- alpha-CsCl(110) slab [Pm$\bar{3}$m, cubic], slab thickness = 8.6 Å: HSE06@PBE theoretical band gap E$_g$ 5.56 eV; vs measured: bulk CsCl (Pm-3m): band gap = 8.3 eV
- rhombohedral Mg2 S1 Se6 Si1 [R3, rhombohedral], atomically thin sheet, 2 layers thick: HSE06 (remark: doubtful: the step to a band edge, which was taken from another method's bands, may not hold here) CBM depth below vacuum 4.63 eV